Calculated properties

compound & case & functional & remark & bond length S-O [Å] & bond length S-Cl [Å] & bond length S-O (to the surface) [Å] & height above the adsorbate-free surface's top heavy atom [Å] \\
\hline
bare monoclinic-phase ZrO$_2$ ($\bar{1}$11) substrate & S atom (in ClOS; bonded to O and Cl, and to O of the surface) of reacted SOCl2 (split into ClOS (on O and Zr) and Cl (on Zr)), adsorbed at a surface density of 0.75 × 10¹⁴ per cm² & r²SCAN+rVV10 & other products may be lower & 1.46 & 2.38 & 1.52 & 1.4 \\